Simulation summary

| Crystal | Case | Functional | Remark | Result |
|---|---|---|---|---|
| Sn(100) on Nb-ended NbB₂(0001) (aluminium diboride type) | - | r²SCAN+rVV10 | - | work of separation 3.43 J/m²; contact angle 0 degrees; spacing 2.31 Å |
| TaSi₂/Si(100) metal-semiconductor junction, with Ga segregated at the interface | - | r²SCAN | - | interface energy 1.56 J/m² |
| Mg in place of Al or Ga at the interface of Al0.25Ga0.75N on GaN(0001) | 2.85×10¹⁴ per cm² | r²SCAN | - | energy relative to the main interface site (in place of Ga, in the interior of Al0.25Ga0.75N) 0.07 eV |
| Pt in place of Ti at the interface of TiN(001) on Si(001) | 1.35×10¹⁴ per cm² | HSE | the contact is strongly strained; an idealized interface; the same calculation in r2SCAN failed its lab check | energy relative to the main interface site (in place of Ti, in the interface) 0.15 eV; energy relative to the main interface site (in place of Ti, in the first atomic layer of TiN) 0.00 eV; energy relative to the main interface site (in place of Ti, in the interior of TiN) 4.35 eV |